DFT results

* hydroxylated α-Al2O3(0001), with 15.3 bridging OH per nm², surface Al atom (bonded to 5 O; 1.4 Å below the adsorbate-free surface's top heavy atom) beside the adsorbed product of the step O-H* + WF6 → O-WF5* + HF, coverage 0.73 per nm²: r²SCAN ΔSCF on r²SCAN+rVV10 geometries (remark: its lab check passed, but had no case like this; its calibration, in a metal, may not carry over; the product may have lower forms) EB(Al 2p3/2) (adsorbate-free surface E_vac = 0, calibrated to one experimental line) 77.90 eV